First-principles data

titanium selenide (Ti3Se4) (space group #176), (0001) surface, t_film = 8.9 Å
functional: DFT (PBEsol)
electronic density of states near the Fermi level (within about 0.2 eV): 0.850 states/eV per atom

cerium nickel germanide (CeNi2Ge2) (space group #139)
functional: DFT (PBEsol)
average volume per atom: 16.0 A^3/atom

scheelite SrWO4 (space group I41/a), (001) surface, 11.8 Å film
functional: r2SCAN meta-GGA
surface energy per unit area: 0.54 J/m2

MoSeTe (space group #164), freestanding sheet, 2 monolayers
functional: DFT-LDA
ionization potential (IP): 4.36 eV

VSe (vanadium monoselenide) (space group #194), (11-20) surface, t_film = 3.6 Å
functional: PW91
remark: not the ground state
electronic density of states near the Fermi level (within about 0.4 eV): 1.134 states/eV per atom
degree of spin polarisation around E_F: 41.80 %
max. atomic spin moment m_s: 1.827 Bohr magnetons

InGaAsSb (space group R3m), Zn substituting for Ga, under +1.5% of biaxial strain in the (0001) plane (on the ordered crystal's own axes), 25% Zn
functional: revTPSS
electronic density of states near the Fermi level (within about 0.4 eV): 0.195 states/eV per atom

nickel lead sulfide (Ni3Pb2S2) (space group #166), Sn dopant on a Pb site (site 2 of 2), 1-in-8 doping, with -1.5% equibiaxial strain parallel to (0001)
functional: DFT (PBEsol)
cell length a: 5.467 Å
c: 13.57 Å
average distance from the impurity site to the 6 nearest atoms: 2.653 Å
relative change in volume per atom: -0.981 %

chalcopyrite CdSiAs2 (space group I-42d)
functional: DFT (PBEsol)
modulus of rigidity (Hill average): 32.67 GPa
Hill-averaged Young's modulus: 84.46 GPa
C11: 101.4 GPa
C12: 51.39 GPa
C13: 54.66 GPa
C33: 88.14 GPa

SnS (space group Pnma), (010) surface, 4.0 Å film
functional: DFT (PBE)
EA: 3.85 eV
observed: SnS (Pnma): electron affinity = 3.65 eV (single crystal, 300 K, XPS and IPES)

CaBiS2F (space group P4/nmm), sheet, 1 layer
functional: PBE+D3(BJ)
EA: 4.15 eV

MgZn4Te5 (space group R3m)
functional: DFT (PBE)
remark: without LO-TO splitting
maximum zone-center phonon frequency (no LO-TO splitting): 274 cm⁻¹

Zr5C2N3 (space group #166)
functional: DFT (PBEsol)
heat of formation: -1.57 eV/atom

Mg4GeSiO8 (space group #156), neutral missing O atom (site 4 of 4), 28-atom supercell
functional: revPBE+D3
theoretical max. energy gap near E_F: 3.053 eV
theoretical E_LUMO − E_HOMO: 3.053 eV

cesium silver fluoride (CsAgF3) (space group #140), (100) surface, t_film = 6.3 Å
functional: WC
theoretical bandgap energy: 0.00 eV

Y2Sc2In2GaN7 (space group #44)
functional: r2SCAN meta-GGA
theoretical bandgap energy: 1.62 eV

indium aluminum nitride (InAl5N6) (space group #157), Sn dopant on an Al site (site 1 of 2), 1/15 substitution
functional: DFT (PBE)
energy of substitution: 4.79 eV